{"compound": "Fr3Cu2Cl8 (francium copper chloride)", "space_group": "C2/m", "method": "DFT-HSE06", "calculated bandgap energy [eV]": 0.00}